Crystal  Space group  Case  Method  Remark  Result
GaZn3N3  R3m, rhombohedral  -  r²SCAN  -  mass per unit volume 6.30 g/cm3; energy above the convex hull of competing phases 47 meV atom⁻¹; cohesive energy (E_coh) 3.25 eV atom⁻¹; N(EF) 0.00 per eV per atom
In8As7PS32(100)  P-4, tetragonal  -  r2SCAN+rVV10  -  E_surf 0.39 J/m²
NiScP  Pnma, orthorhombic  -  r²SCAN  -  mass per unit volume 5.39 g/cm3; energy above the convex hull of competing phases -68 meV atom⁻¹; cohesive energy (E_coh) 5.30 eV atom⁻¹; N(EF) 0.05 per eV per atom
Fe7Gd8O24  P-1, triclinic  -  HSE  -  calculated energy band gap 1.75 eV
PtPrSb  P63mc, hexagonal  -  r²SCAN  -  mean atomic volume 24.8 A^3/atom
PbSiC2  R3m, rhombohedral  -  r²SCAN  -  calculated energy band gap 0.79 eV
lanthanum gadolinium oxide (LaGdO3)  Pnma, orthorhombic  -  an estimate of Ce³⁺'s light (r2SCAN+U ΔSCF and a learned potential's force constants, scaled to measurement)  -  est. Ce(III) 5d-to-4f transition energy in emission 3.22 eV
Zr2HfGe(120)  P42/n, tetragonal  -  r²SCAN  -  E_surf 1.81 J/m²
SrGdO2F  Pnma  (101) surface  r²SCAN  -  E_surf 0.94 J/m²
hausmannite (manganese(II,III) oxide)  -  u: Mn 0.7  r2SCAN+U with 0.7 eV on Mn  -  overpotential for water oxidation to O₂ 0.46 V; free energy change from *OH to *O 1.69 eV; Gibbs free energy of OH adsorption 1.06 eV
Al2Rh4CsSi2  P4/mmm, tetragonal  -  r²SCAN  -  modulus of rigidity 47 GPa; E 114 GPa
Au2Ti4SiC2  P63/mmc, hexagonal  -  r²SCAN  -  modulus of rigidity 82 GPa; E 212 GPa
NaLi11Cu6Sn5Ge  P3m1  -  r²SCAN  -  enthalpy of formation -0.29 eV atom⁻¹
Mn2K3H2Cl5  Immm, orthorhombic  -  HSE  -  calculated energy band gap 4.37 eV
Ti9SbS16  P-3m1  -  r²SCAN  -  relative area of the most exposed facet family in the Wulff construction 48 %; elongation ratio of the Wulff shape 1
Rb3Bi2P3O12  Ia-3d, cubic  -  r²SCAN  -  depth of the electron polaron state below the conduction band minimum 2.06 eV; electron self-trapping energy 0.82 eV; electron self-trapping energy at a metal or metalloid site 0.82 eV
Be5Ru  F-43m, cubic  -  r²SCAN  -  enthalpy of formation -0.21 eV atom⁻¹
PtCoP  Pnma, orthorhombic  -  r²SCAN  -  mean atomic volume 12.8 A^3/atom
Co7CaSi3  I4/mmm, tetragonal  -  r²SCAN  the magnetic order is undecided  largest atomic magnetic moment 2.07 μB; saturation magnetisation μ_0M_s 0.76 T; unsigned degree of spin polarisation at EF 34 %; FM stabilisation energy against the most favourable competing order 1 meV per magnetic atom
Ni2SbTe2  P63/mmc  -  r²SCAN  -  enthalpy of formation -0.27 eV atom⁻¹
K3SbO  Cm, monoclinic  -  r2SCAN+rVV10  -  modulus of rigidity 10 GPa; E 25 GPa
CuPdHf4  P4/mmm, tetragonal  V_Cu[0], Cu-rich limit  r2SCAN+rVV10  -  energy of formation 1.36 eV
Re3VC2  P63/mmc, hexagonal  -  GGA-PBEsol  -  mean atomic volume 11.2 A^3/atom
Be2TeSe  Pca21, orthorhombic  -  r2SCAN+rVV10  -  mass per unit volume 4.75 g/cm3; energy above the convex hull of competing phases 29 meV atom⁻¹; cohesive energy (E_coh) 3.92 eV atom⁻¹